Calculated properties

Ag2CuAl3 in P4/mmm, no. 123 (on the lattice of Rh2CuAl3) was studied in SCAN, where its density of states within about 0.2 eV of the Fermi energy equals 0.245 states/eV per atom.

Within r2SCAN meta-GGA, ScCrIr6 in P4/mmm, no. 123 is found to have a density of states within about 0.2 eV of the Fermi energy of 0.620 states/eV per atom.

Ca2IrGaO6 in C2/m, no. 12 (-0.75% biaxial strain in the (010) plane) was studied in GAM, where its density of states within about 0.2 eV of the Fermi energy equals 0.406 states/eV per atom, its spin polarisation in the vicinity of the Fermi level equals -89.33 % and its maximum atom-resolved spin moment equals 1.044 μB.

TlGaSTe in P3m1 (+1% biaxial strain in the (0001) plane) was studied in vdW-DF3-opt1, where its density of states within about 0.2 eV of the Fermi energy equals 0.135 states/eV per atom, its elastic strain energy equals 0.857 meV per atom and its average in-plane stress (tensile positive) equals 0.599 GPa.

Within HSE06 hybrid DFT, LaInGa in P63/mmc, no. 194 (on the lattice of LaHgGa) is found to have a density of states within about 0.2 eV of the Fermi energy of 0.384 states/eV per atom.

Within r2SCAN meta-GGA, IrPt4Al5 in P4/mmm, no. 123 is found to have a density of states within about 0.2 eV of the Fermi energy of 0.351 states/eV per atom.

Within LDA (VWN)+SOC, Hf2NbMo3 in R-3m, no. 166 is found to have a density of states within about 0.2 eV of the Fermi energy of 0.622 states/eV per atom.

PtCo2CuRuAl5 in Cm, no. 8 (+3% uniaxial strain along [010]) was studied in r2SCAN meta-GGA, where its density of states within about 0.2 eV of the Fermi energy equals 0.592 states/eV per atom, its elastic strain energy equals 8.130 meV per atom and its uniaxial stress σ (positive in tension) equals 6.349 GPa.

SrMgAl3 in I-4m2 was studied in r²SCAN+SOC, where its density of states within about 0.2 eV of the Fermi energy equals 0.248 states/eV per atom.

In2Ga2NSb3 in R-3m, no. 166 was studied in HSE06 hybrid DFT (remark: doubtful), where its density of states within about 0.2 eV of the Fermi energy equals 0.397 states/eV per atom.

TiNi4Al5 in P4/mmm, no. 123 (+2% biaxial strain in the (001) plane) was studied in TM, where its density of states within about 0.2 eV of the Fermi energy equals 0.499 states/eV per atom.

Within DFT (PBEsol), MgLaNi2Sb2 in P-3m1, no. 164 is found to have a density of states within about 0.2 eV of the Fermi energy of 0.514 states/eV per atom.

Ba2In5Al3 in P-4m2 was studied in LAK (remark: doubtful), where its density of states within about 0.2 eV of the Fermi energy equals 0.245 states/eV per atom.

Zr4CuIn3 in P4/mmm, no. 123 was studied in optPBE-vdW, where its density of states within about 0.2 eV of the Fermi energy equals 0.647 states/eV per atom.

RuOCl2 in Immm, no. 71 was studied in r²SCAN+rVV10, where its density of states within about 0.2 eV of the Fermi energy equals 0.240 states/eV per atom and its average Fermi velocity equals 7.349 10⁵ m/s.

Within DFT (PBEsol), L12 Fe3Ga in Pm-3m is found to have a density of states within about 0.2 eV of the Fermi energy of 0.559 states/eV per atom, an average Fermi velocity of 2.665 10⁵ m/s, a spin polarisation in the vicinity of the Fermi level of -5.52 %, a Hill-averaged shear modulus GH of 67.10 GPa, a Hill Young's modulus EH of 180.0 GPa and a stiffness matrix element C11 of 218.3 GPa.

Within r²SCAN+D3(BJ), CaCuO2 in P21/m, no. 11 (at 4 GPa) is found to have a density of states within about 0.2 eV of the Fermi energy of 0.229 states/eV per atom.

Zr3Co2Ga3 in P-62m, no. 189 was studied in optPBE-vdW, where its density of states within about 0.2 eV of the Fermi energy equals 0.579 states/eV per atom.

Within DFT-LDA, V2WMo2 in R-3m, no. 166 is found to have a density of states within about 0.2 eV of the Fermi energy of 0.589 states/eV per atom.

Within optB88-vdW, SrPdCuZn in R3m is found to have a density of states within about 0.2 eV of the Fermi energy of 0.400 states/eV per atom and an average Fermi velocity of 6.599 10⁵ m/s.

Within revTPSS, NbCrN in P4/nmm (+1.6% biaxial strain in the (100) plane) is found to have a density of states within about 0.2 eV of the Fermi energy of 0.370 states/eV per atom.

Within r²SCAN+rVV10, TaW2Al6 in C222, no. 21 is found to have a density of states within about 0.2 eV of the Fermi energy of 0.666 states/eV per atom.

Within DFT (PBEsol), Ru3Ir2Co5 in P3m1, no. 156 is found to have a density of states within about 0.2 eV of the Fermi energy of 1.071 states/eV per atom, a spin polarisation in the vicinity of the Fermi level of -1.02 % and a maximum atom-resolved spin moment of 1.657 μB.

Within LAK, RbHgBr3 in Pm-3m, no. 221 is found to have a density of states within about 0.2 eV of the Fermi energy of 0.143 states/eV per atom.